HSE06 run on C (No. 227), substitutional Os atom, charge -1, spin 1/2, about C3v symmetry, nucleus: C with 4 C at 1.51 to 1.55 Å, 3.82 Å from the atom with the most spin, mean of 3 alike finished: isotropic ¹³C hyperfine coupling a = 42.1 MHz, axial ¹³C hyperfine coupling b (A∥ = a + 2b) = 2.09 MHz, net spin on the atom (in its Voronoi cell) = 0.023 electrons, net s spin on the atom (in its PAW sphere) = 0.005 electrons, net p spin on the atom (in its PAW sphere) = 0.010 electrons
r2SCAN on HSE06 geometries run on 3C-SiC (F-43m), Ir on Si's site, 3C polytype, charge 0, spin 1/2, about Cs symmetry, nucleus: C with 4 Si at 1.88 to 1.89 Å, 4.77 Å from the atom with the most spin, mean of 2 alike, the 2nd highest in isotropic coupling's size of 4 such (remark: probably depends on the cell's size; in a test radical the isotropic part was over 25% off the all-electron value) finished: isotropic ¹³C hyperfine coupling a = 14.4 MHz, axial ¹³C hyperfine coupling b (A∥ = a + 2b) = 0.78 MHz